At the transition-state theory on r²SCAN+rVV10 (no better than guessing on published processes) level, the initial uptake of tetrakis(ethylmethylamido)hafnium with no inhibitor on bare Cu(111) versus hydroxylated monoclinic ZrO₂(-111), with 4.5 bridging OH per nm² (precursor at 10 Pa) (remark: this method missed its lab check on sticking probabilities; first steps on ideal surfaces, not a film's selectivity; this approach missed its lab check on selectivity; uptake on Cu(111) may be too high; uptake on ZrO2 may be too high) shows a log10[uptake rate on Cu(111) / uptake rate on ZrO₂] at 150 °C of 0.0, a log10[uptake rate on Cu(111) / uptake rate on ZrO₂] at 250 °C of 0.0 and a log10[uptake rate on Cu(111) / uptake rate on ZrO₂] at 350 °C of 0.0.